| Compound | System | Method | Remark | Result |
|---|---|---|---|---|
| atomic hydrogen adsorbed on the Ru(0001) surface at a cyclopentadienyl precoverage of 1.3 nm⁻² | cell cross-section 1.59 nm^2 | rev-vdW-DF2 | this method missed its lab check on clean surfaces | ΔE_f (vs. H₂(g)) -0.61 eV |
| homoepitaxial Cu adatom on fcc Cu(100) | ideal truncation of the bulk crystal | DFT (r2SCAN) | not checked against measurements | E_f (relative to bulk) 0.68 eV |
| interstitial H near Si₃N₄ on polar Al₀.₂₅Ga₀.₇₅N faces | 5.0 Å into the amorphous Si3N4 from interface 1, the metal face, (0001), of Al0.25Ga0.75N against Si3N4, bonded to 1 N at charge +1, bonded to 1 Si at charge -1, Fermi level at the VBM of Al0.25Ga0.75N, against H2 molecules | hybrid DFT (HSE06) | one site in one model; not checked against measurements | ΔE_f, charge state 0 2.04 eV; ΔE_f, charge state -1 3.60 eV |
| atomic B adsorbed on Si-terminated CoSi2(111) | - | optB88-vdW//rev-vdW-DF2 | the same calculation in rev-vdW-DF2 missed its lab check | formation energy with BH₃(g) and H₂(g) as reference states 0.04 eV |
| interstitial F in loosely packed, low-density amorphous InGaZnO₄ (5.53 g/cm³) | site occupied as fluoride at defect charge -1, F bound 2.01 Å from Ga and 2.26 Å from In, electron chemical potential at the CBM, ½F₂ reference state | HISS | a learned potential made the glass; not checked against measurements; one site in one model | ΔE_f (charge -1) -3.96 eV |
| Al(N(CH3)3) adsorbed on Ni(111) | - | optB88-vdW//rev-vdW-DF2 | the same calculation in rev-vdW-DF2 missed its lab check | formation energy relative to Al(s), CH₄(g), NH₃(g) and H₂(g) 0.41 eV |
| WH2(cyclo[CCHCHCHCH])Cp adsorbed on W(110) | - | rev-vdW-DF2 | this method missed its lab check | formation energy (reference species: W(s), CH₄(g), H₂(g)) 7.08 eV |
| Rh(cyclo[CCHCHCHCH])(C2H4)2 adsorbed on Al/Rh-terminated RhAl(110) | - | RPBE//rev-vdW-DF2 | the same calculation in rev-vdW-DF2 missed its lab check | formation energy (reference species: Rh(s), CH₄(g), H₂(g)) 12.07 eV |
| surface-bound Al(CH₃CH(CH₂)CH₃)3Cl on Al₃Ta(110) with aluminum termination | - | RPBE//rev-vdW-DF2 | the same calculation in rev-vdW-DF2 missed its lab check | formation energy relative to Al(s), CH₄(g), HCl(g) and H₂(g) 8.47 eV |
| tungsten adatom at the silicon-terminated (112) face of tetragonal WSi₂ | - | RPBE//rev-vdW-DF2 | the same calculation in rev-vdW-DF2 missed its lab check | formation energy against W(s) 1.31 eV |
| NCCN/Mo(110) | - | RPBE//rev-vdW-DF2 | the same calculation in rev-vdW-DF2 missed its lab check | formation energy relative to NH₃(g), CH₄(g) and H₂(g) 3.34 eV |
| Ti(cyclo[CCHCHCHCHCH]) adsorbed on N/Ti-terminated TiN(100) | - | RPBE//rev-vdW-DF2 | the same calculation in rev-vdW-DF2 missed its lab check | formation energy (reference species: Ti(s), CH₄(g), H₂(g)) 8.72 eV |
| one N atom replacing one O atom in amorphous In-Ga-Zn oxide (In:Ga:Zn atomic ratio 1:2:1) | site: O, original neighbors: Ga 1.95 Å, Ga 1.98 Å, Zn 2.03 Å, In 2.16 Å, Fermi level: CBM, reference states: ½N₂ and ½O₂ | DD-PBE0 | a learned potential made the glass; not checked against measurements, and a related check on crystals missed; one site in one model | ΔE_f (charge +1) 5.80 eV; ΔE_f (charge -1) 2.91 eV |
| Rh(cod)Cp adsorbed on Rh(111) precovered with 1.3 (Cp) per nm² | 1.57 nm² cell, cod: 1,5-cyclooctadiene | rev-vdW-DF2 | this method missed its lab check on clean surfaces | formation energy (against Rh(cod)Cp(g)) -1.18 eV; adsorption energy relative to that on the clean surface (positive = destabilized) 0.36 eV |
| substitutional nitrogen impurity (N_O) in an amorphous oxide of Ga and Zn in the atomic ratio 1:5 | site-averaged, Fermi level at the conduction band minimum (n-type limit), ½N₂ and ½O₂ references | HSE06 (relaxed in HSE06) | a learned potential made the glass; not checked against measurements, and a related check on crystals missed | ΔE_f (charge +1) 5.82 eV; ΔE_f (charge 0) 4.57 eV; ΔE_f (charge -1) 3.62 eV |
| SiClF adsorbed on Si/Ti-terminated C54-TiSi2(131) (axes a < b < c) | - | optB88-vdW//rev-vdW-DF2 | the same calculation in rev-vdW-DF2 missed its lab check; some starts fell apart, so it may be short-lived | ΔE_form (ref. HF(g), SiH₄(g), HCl(g), H₂(g)) -3.56 eV |
| cyclo[CH(O)CHCH₂CH₂CHCH](ads) on Ir(111) | - | r2SCAN+rVV10//rev-vdW-DF2 | the same calculation in rev-vdW-DF2 missed its lab check | formation energy relative to H₂O(g), CH₄(g) and H₂(g) 5.42 eV |
| a-Ga₂O₃ with interstitial Cl | at a site where it rests at charge -1 as a chloride ion, with Cl bonded to Ga at 2.20 Å, Fermi level at the conduction band minimum, against ½Cl2 | HSE06 (relaxed in HSE06) | a learned potential made the glass; not checked against measurements; one site in one model | ΔE_f (charge -1) -1.53 eV |
| NH2 adsorbed on Si-terminated tetragonal MoSi2(112) | - | rev-vdW-DF2 | this method missed its lab check | formation energy with NH₃(g) and H₂(g) as reference states -1.00 eV |
| adsorbed Co(NO) on Al/Co-terminated CoAl(110) | - | rev-vdW-DF2 | this method missed its lab check | formation energy relative to Co(s), NH₃(g), H₂O(g) and H₂(g) 2.54 eV |
| interstitial Cl in amorphous In-Ga-Zn-O with an In:Ga:Zn atomic ratio of 5:1:3 | at a site where it rests at charge -1 as a chloride ion, with Cl bonded to Zn at 2.54 Å, Zn at 2.54 Å, Zn at 2.62 Å, In at 2.93 Å, Fermi level at the conduction band minimum, against ½Cl2 | hybrid DFT (HSE06) | a learned potential made the glass; not checked against measurements; one site in one model | ΔE_f (charge -1) -0.81 eV |
| CH₂N on N-terminated ε-TaN(101̄1) | - | RPBE//rev-vdW-DF2 | the same calculation in rev-vdW-DF2 missed its lab check | formation energy relative to CH₄(g), NH₃(g) and H₂(g) 0.64 eV |
| Cl on O's site in amorphous In-Ga-Zn oxide (In:Ga:Zn = 5:1:6) | at an O site originally bonded to Ga at 1.84 Å, In at 2.06 Å, In at 2.16 Å, Fermi level at the conduction band minimum, against ½Cl2 and ½O2 | HISS | a learned potential made the glass; not checked against measurements; one site in one model; the ion has left its site, so it's more like an interstitial near a neutral vacancy | ΔE_f (charge -1) 2.97 eV |
| interstitial Cl in amorphous In-Ga-Zn-O with an In:Ga:Zn atomic ratio of 10:1:1 | at a site where it rests at charge -1 as a chloride ion, with Cl bonded to In at 2.65 Å, In at 2.69 Å, In at 2.99 Å, In at 3.00 Å, Fermi level at the conduction band minimum, against ½Cl2 | DFT (r2SCAN) | a learned potential made the glass; not checked against measurements; one site in one model | ΔE_f (charge -1) -0.72 eV |